First-principles data

formula & case & theory & remark & ΔΔE_TS (covered − clean, each vs. gas phase) [eV] \\
\hline
bond-breaking step RuOF* → RuO* + F* on boron-precovered ruthenium (0001), 23.6 B nm⁻² & cell cross-section 1.02 nm^2 & rev-vdW-DF2 & this method missed its lab check on clean surfaces' barriers; the layer has a lower arrangement that the search missed; the surface itself rearranges; the search may have missed a lower arrangement of the layer; only an estimate, as no saddle converged & -2.47 \\
the reaction MoF6* + Si* → MoF5* + SiF* on Mo(110) precovered with 10.7 Si per nm² & 1.12 nm² cell & optB88-vdW//rev-vdW-DF2 & the same calculation in rev-vdW-DF2 missed its lab check on clean surfaces' barriers; the surface itself rearranges; only an estimate, as no saddle converged; the clean surface's value is doubtful; further bonds break past the saddle & 1.21 \\